crystal	space group	system	method	result
CuP15	P2_1/c, No. 14	-	r2SCAN	volumetric mass density 2.34 g/cm3; cohesive energy per atom 3.47 eV atom⁻¹
Na3Ge3TaSi2O14	P1	-	r2SCAN	ΔH_f -2.4 eV atom⁻¹
Sc3InS6	R3, No. 146	-	HSE06	computed band gap E_g 2.4 eV
Ce8BiTh3O24	P3m1, No. 156	-	r2SCAN	bulk modulus K 167 GPa
Pr2Pt2In	P4/mbm	-	r2SCAN	ΔH_f -1.1 eV atom⁻¹
Na6BiS2	P-3m1, No. 164	(10-10) surface	r²SCAN+rVV10	surface energy per unit area 0.3 J/m²
tungsten sulfide selenide	P6_3mc, No. 186	-	the study of doping limits (r²SCAN+rVV10, against HSE06's band edges)	lowest Fermi level attainable by p-type doping, referenced to the VBM -1.81 eV; n-type pinning energy below the CBM -0.99 eV
NaGdCd10O8S4	P1, No. 1	-	r2SCAN	volumetric mass density 5.68 g/cm3; decomposition energy ΔE_d (compound minus competing phases) 147 meV/atom; cohesive energy per atom 3.34 eV atom⁻¹
La2Pd6Si	R-3m, No. 166	-	r2SCAN	volumetric mass density 9.33 g/cm3; decomposition energy ΔE_d (compound minus competing phases) -5 meV/atom; cohesive energy per atom 5.02 eV atom⁻¹; Fermi-level density of states 0.39 per eV per atom
SrSb3S3Br5	P1	-	r²SCAN+rVV10	volumetric mass density 4.63 g/cm3; decomposition energy ΔE_d (compound minus competing phases) 62 meV/atom; cohesive energy per atom 3.16 eV atom⁻¹
CsCl-type RhBe	-	(210) surface	r2SCAN	surface energy per unit area 2.5 J/m²
ThMo6As2Te6	R-3, No. 148	-	r2SCAN	average volume per atom 24 Å³ per atom